DFT results

Mn2CoIn [F-43m] by r²SCAN+rVV10 (remark: not the ground state) → ΔE_f 0.01 eV atom⁻¹
Al2Ga2PAs3 [Pmm2] by r²SCAN+SOC → ΔE_f -0.56 eV atom⁻¹
NaIF6 [R-3] by vdW-DF-C09 → ΔE_f -2.16 eV atom⁻¹
ZrTi3Pb2O4 [Amm2] by r²SCAN+rVV10 → ΔE_f -2.13 eV atom⁻¹